Calculated properties

formula	space group	system	functional	remark	result	measured
ScNiAs	F-43m	-1% (001) biaxial strain	AM05	-	strain energy E_s 2.545 meV per atom; direction-averaged in-plane stress σ_ip (positive for tension) -2.598 GPa	-
ordered In0.4Al0.6As0.8Sb0.2	Cm	-	HSE06 hybrid DFT	-	V/N 26 Å³ per atom	-
SrPbN2	I-42d	-	HSE06 hybrid DFT	-	lowest optical-branch frequency at the BZ center (negative for an imaginary mode) 98.71 1/cm	-
Ti2MoC	C2/m	-	rev-vdW-DF2	-	density of states within about 0.2 eV of the Fermi energy 0.699 states/eV per atom; Fermi velocity averaged over the Fermi surface 3.257 10⁵ m/s	-
MnGa2Sn6	P-62m	-	AM05	not the ground state	density of states within about 0.2 eV of the Fermi energy 0.580 states/eV per atom; largest atomic spin magnetic moment 2.363 μB	-
Sc3Zn2Ga	P-3m1	-	DFT (PBEsol)	-	electrical resistivity at 300 K 30 uOhm cm	-
Si5CGe4	I-4m2	-	GFN1-xTB (tight binding)	-	lowest optical-branch frequency at the BZ center (negative for an imaginary mode) 68.83 1/cm	-
ordered Sc0.2In0.6Al0.2N	R3m	+1% [1-100] uniaxial strain	r2SCAN+D3(BJ)	-	V/N 14 Å³ per atom	-
ordered LiSn0.5Ge0.5SeS	Cm	-	r2SCAN meta-GGA	-	V/N 23 Å³ per atom	-
CsClF6	R-3	-	r2SCAN meta-GGA	without LO-TO splitting	highest optical phonon frequency at Γ 579 1/cm	-
AgAlS2	R-3m	-	r2SCAN meta-GGA	-	lattice parameter a 3.529 Å; length of lattice vector c 21.86 Å; calculated density 4.203 g/cm³; mean NN distance 2.372 Å	AgAlS2 (chalcopyrite, I-42d): density 3.94 g/cm³
Y2AsBi	P4/nmm	-	rMS-RPBEl	-	V/N 32 Å³ per atom	-